Computed values

cleavage of the Si–H bond in SiH(SiH$_{3}$)$_{2}$-H (Si cluster model) by aqueous NH$_{2}$O⁻, with 3 extra explicit water molecules and 1 M etchant, via an associative route by DLPNO-CCSD(T)/CBS//B3LYP-D4 plus ωB97M-V/SMD solvation (remark: this method missed its lab check; the change with temperature is unreliable) => base-10 logarithm of the per-bond Eyring rate in s⁻¹ at 80 °C and an etchant concentration of 1 mol L⁻¹ -0.8
perovskite SrTiO3 with 2 Ga for Ti and 1 O vacancy in 8 formula units, lowest arrangement found, stress-free, space group Pmm2, pseudocubic axes a ≤ b ≤ c by LDA (remark: not checked against measurements) => cell parameter a 3.834 Å, unit-cell edge length b 3.853 Å, length of lattice vector c 3.854 Å, cell volume divided by the number of formula units 56.95 Å³, avg. ∠M–X–M (X = anion linking MX₆ octahedra) 170.6 deg
boron monoarsenide (F-43m), shear plane (111), shear direction [11-2], remaining stresses zero by RPBE => τ$_{true}$(γ = 21%) 15.6 GPa, τ$_{true}$(γ = 24.5%) 16.5 GPa, τ$_{true}$(γ = 28%) 17.3 GPa, τ$_{true}$(γ = 31.5%) 17.7 GPa, τ$_{true}$(γ = 35%) 18.1 GPa, τ$_{true}$(γ = 38.5%) 18.1 GPa
wurtzite beryllium monoxide, C$_{\mathrm{Be}}$ center, direction-averaged, q = +2, n$_{def}$ = 1e20 cm⁻³, carrier-phonon scattering not included by PBEsol (partly with r2SCAN force constants) + T-matrix and Boltzmann transport (remark: the same calculation in r2SCAN missed its lab check on dopants that give free carriers; the defect's scattering is probably a little low) => relative reduction in κ$_{ph}$ (300 K) 48 %, increase in thermal resistivity at 300 K 2.5 m K/kW
amorphous InGaZnO$_{4}$ quenched at 270 K/ps, O atom (bonded to 2 In and 2 Zn; 2.57 Å from the defect) at an O vacancy holding one H (charge -1; as H on metal; the missing O was bonded to 2 In, 1 Ga and 1 Zn; nearest metals Zn at 1.8 Å, In at 1.8 Å, Ga at 1.9 Å, In at 2.7 Å and Ga at 3.3 Å) by r²SCAN (remark: such values missed their lab check; a learned potential made the glass; it may ionize in a larger cell; metals trap two of the electrons, and in HSE06 such forms are almost never as stable as charge +1; includes a lasting rearrangement of the glass) => electric quadrupole coupling constant C_Q of the O-17 nucleus 4.67 MHz, EFG asymmetry parameter η 0.55
OH-terminated amorphous Al$_{2}$O$_{3}$ (7.2 OH nm⁻²), reaction C6H6N* + H2O → aniline + OH* at a full inhibitor layer of aniline (bound by aniline + OH* → C6H6N* + H2O; 4.5 per nm²), cell footprint 1.11 nm² by HSE06-D3(BJ)//r2SCAN+rVV10 (remark: r2SCAN+rVV10 missed its lab check on layers' densities and losses; a higher saddle may lie on the way; one patch of a glass that a learned potential made; the slab has a lower form) => activation barrier from the adsorbed state 1.34 eV, TS energy relative to separated reactants 0.49 eV
zinc-blende gallium monoarsenide, As$_{\mathrm{Ga}}$ center, charge +1, spin 1/2, about Td symmetry, nucleus: As with 4 As at 2.53 to 2.54 Å, part of the defect, 2.53 Å from the atom with the most spin by HSE06 => C$_{Q}$(⁷⁵As) 0.00 MHz, Voronoi spin population of the atom 0.041 electrons, s-projected spin magnetization within the atom's PAW sphere 0.116 electrons, p contribution to the site's PAW-sphere spin magnetisation -0.044 electrons, N$_{d}$↑ − N$_{d}$↓ in the atom's PAW sphere 0.001 electrons
solution-phase equilibrium [SbCl(OH)$_{5}$]⁻ ⇄ [SbOCl(OH)$_{4}$]²⁻ + H⁺ (solvent: water) by ωB97M-V/C-PCM//B3LYP-D4 with no outer waters and a literature proton hydration energy (remark: the same calculation in ωB97M-V/SMD missed its lab check) => dissociation constant (pKa, 25 °C) 23.3